Crystal; Case; Functional; Remark; Isotropic ⁶⁹Ga hyperfine coupling a [MHz]; Axial ⁶⁹Ga hyperfine coupling b (A∥ = a + 2b) [MHz]
wurtzite gallium mononitride; Cr_Ga, charge 0, spin 3/2, about C1 symmetry, nucleus: Ga with 4 N at 1.92 to 1.95 Å, 3.23 Å from the atom with the most spin; DD-PBE0 on HSE06 geometries; the isotropic part lacks core polarization; 26.9; 1.30